DFT results

Compound; Space group; System; Theory; VBM depth below vacuum [eV]
BaCaSn2O6; Pmn21, orthorhombic; (100) slab, BaCaO2-terminated, with O beneath, from the bulk band edges; r2SCAN; 4.38